According to DFT-r2SCAN, a neutral Cuᵢ center in Ba3 Cl2 O5 W1 in P2₁/m, #11 (periodic cell with 44 atoms) has a total magnetization of the cell of 1 μ_B and a maximum site-projected spin moment of 0.377 μ_B. According to vdW-DF2, a Ta(V) center (site 2 of 3) in S8 V5 in C2/m, #12 (substituted fraction x = 1/10) (remark: doubtful: the cells may be in different spin or electronic states, so their differences needn't come from the stated change) has a total magnetization of the cell of 14.94 μ_B. At the HISS level, a Sc(Zr) center in K2 Li2 Te4 Zr1 in C222, #21 (substituted fraction x = 1/4) (remark: doubtful) shows a total magnetization of the cell of 1 μ_B. According to DFT (LDA), Pb substituting for Al in a sheet of AlCl3 (1 in 8) (remark: doubtful: the moment doesn't fit the electron count, so bands are partly filled on this k-mesh) has a total magnetization of the cell of 0.691 μ_B and a maximum site-projected spin moment of 0.135 μ_B. At the DFT-PBEsol level, a S(O) center (site 1 of 4) in Hf1 O4 V1 in C2/m, #12 (substituted fraction x = 1/24) shows a total magnetization of the cell of 6 μ_B and a maximum site-projected spin moment of 0.780 μ_B. At the DFT-r2SCAN level, S substituting for N (site 2 of 3) in Al2B4N5P in P1 (1 in 15) shows a total magnetization of the cell of 1 μ_B and a maximum site-projected spin moment of 0.232 μ_B. At the DFT-r2SCAN level, an Ag(Si) center (site 2 of 2) in O2 Si1 in Cc, #9 (substituted fraction x = 1/12) (remark: doubtful: the cell isn't fully relaxed) shows a total magnetization of the cell of 3 μ_B and a maximum site-projected spin moment of 0.802 μ_B. According to DFT-r2SCAN, an I(Se) center in a sheet of Ga2 S1 Se1 (substituted fraction x = 1/8) has a total magnetization of the cell of 1 μ_B and a maximum site-projected spin moment of 0.130 μ_B. At the r2SCAN+D3(BJ)-ATM level, a Sc(Ta) center in trirutile-type MgTa₂O₆ (substituted fraction x = 1/8) (remark: doubtful: the moment doesn't fit the electron count, so bands are partly filled on this k-mesh) shows a total magnetization of the cell of 0.895 μ_B and a maximum site-projected spin moment of 0.255 μ_B. At the DFT-r2SCAN level, Ge substituting for P (site 2 of 2) in Na2CaP2O7 in P-1 (1 in 8) shows a total magnetization of the cell of 1 μ_B and a maximum site-projected spin moment of 0.628 μ_B. According to MS0, a neutral B vacancy (site 2 of 2) in HgB4O7 in Pmn21 (48-atom cell) has a total magnetization of the cell of 3 μ_B and a maximum site-projected spin moment of 0.627 μ_B. At the DFT-r2SCAN level, a Se(C) center (site 1 of 7) in 21R-SiC (dopant: Se, 14.3%) (remark: doubtful) shows a total magnetization of the cell of 0.247 μ_B and a maximum site-projected spin moment of 0.129 μ_B. At the DFT-PBEsol level, a P(Se) center (site 2 of 2) in Hg4 S1 Se3 in Pmn2₁, #31 (substituted fraction x = 1/12) (remark: doubtful) shows a total magnetization of the cell of 0.417 μ_B and a maximum site-projected spin moment of 0.051 μ_B. At the DFT-HSE06 level, In substituting for Mo (site 1 of 2) in Mo2V2S3Te5 in P3m1 (1 in 6) shows a total magnetization of the cell of 10.36 μ_B and a maximum site-projected spin moment of 1.701 μ_B. At the DFT-r2SCAN level, a Ti(V) center in Li1 Rb2 S4 V1 in Fddd, #70 (substituted fraction x = 1/4) (remark: doubtful) shows a total magnetization of the cell of 0.999 μ_B. According to optB88-vdW, a F(O) center (next to 2 Ti) in O6 Pb2 Ti1 Zr1 in Pmm2, #25 (dopant: F, 16.7%) has a total magnetization of the cell of 0.968 μ_B and a maximum site-projected spin moment of 0.832 μ_B. At the DFT-r2SCAN level, a Se(I) center in I1 O1 Rb3 in Pm3̄m, #221 (substituted fraction x = 1/8) shows a total magnetization of the cell of 1 μ_B and a maximum site-projected spin moment of 0.139 μ_B. According to SCAN+rVV10, a neutral V(Hf) center (site 1 of 4) in Hf4 S1 Se9 Zr1 in P3m1, #156 (periodic cell with 45 atoms) (remark: doubtful: the moment doesn't fit the electron count, so bands are partly filled on this k-mesh) has a total magnetization of the cell of 2.997 μ_B and a maximum site-projected spin moment of 0.332 μ_B. At the DFT-r2SCAN level, an As(Se) center in Al1 Cu2 In1 S2 Se2 in C2, #5 (substituted fraction x = 1/10) shows a total magnetization of the cell of 0.935 μ_B and a maximum site-projected spin moment of 0.145 μ_B. According to DFT-PBEsol, Zn substituting for Ge in GeS2 in I-42d (1 in 10) (remark: doubtful: the moment doesn't fit the electron count, so bands are partly filled on this k-mesh) has a total magnetization of the cell of 1.4 μ_B and a maximum site-projected spin moment of 0.148 μ_B. At the DFT-r2SCAN level, Al11 N12 Na1 in R3, #146 (dopants far apart) (remark: doubtful: the cell, or its vacuum, may be too small for this result) shows a total magnetization of the cell of 2 μ_B and a pairwise interaction energy ΔE_int (positive = repulsive) of -1.342 eV. At the HSE06+D3(BJ) level, a P(S) center (site 4 of 4) in Pb1 S2 Zn1 in P3m1, #156 (substituted fraction x = 1/16) (remark: doubtful) shows a total magnetization of the cell of 0.500 μ_B and a maximum site-projected spin moment of 0.049 μ_B. According to DFT (LDA), a Hg(In) center in β-InSe (substituted fraction x = 1/16) (remark: doubtful) has a total magnetization of the cell of 0.001 μ_B and a maximum site-projected spin moment of 0.000 μ_B. At the DFT (LDA) level, a P(S) center in C4 Cd1 Hg1 N4 S4 in I4̄, #82 (dopant: P, 12.5%) shows a total magnetization of the cell of 1 μ_B and a maximum site-projected spin moment of 0.320 μ_B.